* rhombohedral indium oxide, (0001) surface plane, 9.7-Å-thick slab: DFT-LDA surface energy γ 1.4 J m-2
* CrB-type scandium monosilicide, (001) surface plane, 5.5-Å-thick slab: GGA-PBEsol surface energy γ 1.7 J m-2
* orthorhombic MoFe in Cmme, #67, (010) surface plane, 8.3-Å-thick slab: GGA-PBEsol surface energy γ 2.8 J m-2
* Cd2SSe in P4/nmm, (100) surface, 4.0 Å film: r²SCAN surface energy γ 0.5 J m-2
* B20 manganese monosilicide in P213, #198, (001) surface plane, 9.0-Å-thick slab: GGA-PBEsol surface energy γ 2.4 J m-2
* monoclinic K5Cl3Br2 in C2/m, #12, (100) surface plane, 19.9-Å-thick slab: GGA-PBE surface energy γ 0.3 J m-2
* trigonal TiMoN2 in P-3m1, #164, (10-10) surface plane, 9.9-Å-thick slab: GGA-PBE surface energy γ 1.9 J m-2
* monoclinic Si3GeC2 in Cc, #9, (010) surface plane, 15.1-Å-thick slab: GGA-PBE (remark: doubtful: it includes the strain energy of another functional's geometry) surface energy γ 1.3 J m-2
* rhombohedral zinc silicon nitride (ZnSiN2) in R3m, #160, (11-20) surface plane, 7.7-Å-thick slab: PW91 (remark: doubtful: it includes the strain energy of another functional's geometry) surface energy γ 1.2 J m-2
* Pt2Mo-type VNi2 in Immm, (010) surface, 8.8 Å film: GGA-PBEsol surface energy γ 3.2 J m-2
* monoclinic InGaN2 in Cm, #8, (010) surface plane, 6.7-Å-thick slab: PET-OMat-S (machine-learned potential) surface energy γ 1.3 J m-2
* BeCoNiGe in F-43m, (110) surface, 3.9 Å film: GGA-PBE (remark: doubtful: it includes the strain energy of another functional's geometry) surface energy γ 1.4 J m-2
* tetragonal MgPb in P4/mmm, #123, (110) surface plane, 10.4-Å-thick slab: GGA-PBE surface energy γ 0.4 J m-2
* rhombohedral ZrNbC2 in R-3m, #166, (11-20) surface plane, 4.8-Å-thick slab: optB88-vdW (remark: doubtful: it includes the strain energy of another functional's geometry) surface energy γ 3.5 J m-2
* orthorhombic Ga5AsSb4 in Imm2, #44, (100) surface plane, 6.5-Å-thick slab: GGA-PBE surface energy γ 0.5 J m-2
* rhombohedral In2PAs in R3m, #160, (11-20) surface plane, 6.4-Å-thick slab: PET-OMat-S+D3(BJ) (machine-learned potential) surface energy γ 0.7 J m-2